3C-silicon carbide [F-43m, #216], Ti atom occupying a C lattice site (Ti<sub>C</sub>), q = +1, S = 1/2, Ti displaced into an interstitial-vacancy-like configuration, defect density 1e20 cm⁻³, without electron-phonon scattering | r2SCAN + T-matrix and Boltzmann transport (remark: this method missed its lab check on dopants that give free carriers; leaves out scattering by the defect's spin or reorientation; may not be converged in the phonon mesh) | phonon thermal conductivity at 300 K with the defect's mass mismatch but unchanged force constants 303 W/(m K)